Calculated properties

Calculations on rhombohedral aluminum trihydride (space group R3̄c) (at p = 5 GPa) with vdW-DF-C09 yield a hole mass (harmonic mean over directions) of 0.928 m_e.

Calculations on orthorhombic Cu₃AsTe₄ (space group Pmn2₁) (+1.5% equibiaxial strain in (001), other strain components zero) with DFT (PBEsol) yield a density of states within about 0.4 eV of the Fermi level of 0.468 states/eV per atom, an energy relative to the unstrained cell of 4.631 meV/atom and a mean in-plane stress, positive in tension of 1.924 GPa.

With HSE06 hybrid DFT, we obtain for 3R-LaCuO₂ (+3% biaxial strain parallel to (112̄0)) a calculated smallest direct gap of 4.042 eV, an energy relative to the unstrained cell of 19.54 meV/atom and a mean in-plane stress, positive in tension of 5.616 GPa.

Calculations on carbon dioxide-III (uniaxial strain ∥ [100]: -1.2%) with HSE06+D3 yield a lattice constant a of 5.515 Å, a lattice constant b of 4.979 Å, a lattice constant c of 6.586 Å, a density of 1.617 g/cm³, a mean distance to the nearest neighbour of 1.162 Å and a shortest distance from C to its first shell of neighbours of 1.162 Å. Experimentally, unstrained CO2 (solid, Pa-3) has a density of 1.6 g/cm³ (solid CO2, low temperature).